Calculated properties

r2SCAN+rVV10 gives BaSr₂PbCl₈ (space group Pmmm, no. 47) a mean atoms-in-molecules (AIM) basin volume for Ba of 25.7 Å^3, a mean atoms-in-molecules (AIM) basin volume for Sr of 18.8 Å^3, a mean atoms-in-molecules (AIM) basin volume for Pb of 23.6 Å^3 and a mean atoms-in-molecules (AIM) basin volume for Cl of 31.4 Å^3.

r²SCAN predicts that YNiSn (space group P6̄2m, no. 189) has a mean atoms-in-molecules (AIM) basin volume for Y of 15.6 Å^3, a mean atoms-in-molecules (AIM) basin volume for Ni of 19.1 Å^3 and a mean atoms-in-molecules (AIM) basin volume for Sn of 24.8 Å^3.

r²SCAN gives Ta₃Nb₂Mo₂ (space group R3̄m, no. 166) an unscreened intraband plasma energy of 6.40 eV, a lowest bare plasma energy over all polarisations of 6.16 eV, a lowest plasmon energy of 10.64 eV, a plasmonic figure of merit −ε′/ε″ at 633 nm of 0.09, an αs (opaque sample) of 34 % and a visible transmittance T_vis at a film thickness of 10 nm of 19 %.

r²SCAN predicts that UPu2N4 (space group Pbam) has a magnitude of the U spin magnetic moment with spin-orbit coupling of 0.44 Bohr magnetons, a magnitude of the Pu spin magnetic moment with spin-orbit coupling of 3.91 Bohr magnetons and a total spin moment (SOC included) of 9.61 μB per formula unit.

r2SCAN+rVV10 shifted to the HSE06 gap predicts that CsRb2BP2 (space group C2/c) has a static refractive index n(0) of 2.16, an optical dielectric constant of 4.65, a n(589 nm) of 2.39, a Δn(λ → ∞) of 0.558, a Δn(589 nm) of 0.880 and a threshold energy for direct absorption of 1 per micrometer of 2.77 eV.

r²SCAN predicts that Hf₂TaRh₅ (space group Pbam, no. 55) has an orbital-resolved DOS at EF for Hf 5d (eV⁻¹ per Hf atom) of 0.19, an orbital-resolved DOS at EF for Ta 5d (eV⁻¹ per Ta atom) of 0.46 and an orbital-resolved DOS at EF for Rh 4d (eV⁻¹ per Rh atom) of 0.25.

r²SCAN predicts that Fe₂CuGe₂ (space group Pmma, no. 51) has a mean atoms-in-molecules (AIM) basin volume for Fe of 11.2 Å^3, a mean atoms-in-molecules (AIM) basin volume for Cu of 12.1 Å^3 and a mean atoms-in-molecules (AIM) basin volume for Ge of 16.6 Å^3.

r2SCAN+U shifted to the HSE06 gap predicts that Na₃Mn₃GeO₈ (space group C2/m, no. 12) has a threshold energy for direct absorption of 1 per micrometer of 3.39 eV, a calculated onset energy in excess of the band gap Eg of 0.23 eV, a threshold energy for direct absorption of 10 per micrometer of 4.94 eV, a direct absorption coefficient at 589 nm of 0.00 per μm and a theoretical maximum power conversion efficiency of a 0.5 μm thick solar cell from direct absorption of 1.9 %.

r²SCAN predicts that SrMg₂₂Ga₆ (space group Fm3̄m, no. 225) has a N(EF) of 0.31 per eV per atom.

r²SCAN predicts that YbCuPb (space group P63/mmc) has a reflectance at 450 nm of 48 %, a reflectance at 550 nm of 53 %, a reflectance at 633 nm of 56 % and a reflectance at 650 nm of 56 %.

r²SCAN predicts that CoNi2Pt6 (space group Fmmm) has an elastic constant C44 of 118 GPa, an elastic constant C55 of 140 GPa and an elastic constant C66 of 117 GPa.

r²SCAN predicts that YMn₂Ga₅ (space group I4/mmm, no. 139) has a zz component of the Y electric-field-gradient tensor in its principal axis system of 2.58 ×10²¹ V/m², an yttrium electric field gradient (EFG) asymmetry parameter of 0.00, a zz component of the Mn electric-field-gradient tensor in its principal axis system of 2.68 ×10²¹ V/m², a manganese electric field gradient (EFG) asymmetry parameter of 0.00, a Mn NQCC (absolute value) of 21.4 MHz and a highest NQR transition frequency for Mn of 6.42 MHz.

r²SCAN gives V₄InGeN₂ (space group P6̄m2, no. 187) a μ0M of 0.049 T and a P(EF) of 1 %.

r2SCAN+U predicts that Ba₃Mn₂HfO₉ (space group P6₃/mmc, no. 194) has a V/N of 13.3 A^3/atom.

r²SCAN predicts that Hf₃VIn₂C₂ (space group P3m1, no. 156) has a Hf 5d electron count per atom (filled states) of 2.9, an occupied Hf 5d band centre relative to EF of -2.91 eV, a V 3d electron count per atom (filled states) of 3.8, an occupied V 3d band centre relative to EF of -1.99 eV, an In 5s electron count per atom (filled states) of 1.2 and an occupied In 5s band centre relative to EF of -5.51 eV.

r2SCAN+rVV10 predicts that C₁₃H₉CoN₅O₅ (space group C2/c, no. 15) has a ratio of bulk modulus to shear modulus of 2.32, a longitudinal speed of sound of 5.16 km s⁻¹, a transverse sound velocity of 2.70 km s⁻¹, an average sound velocity of 3.02 km s⁻¹, a Debye temp. of 427 K and a κph,min of 1.3 W/mK.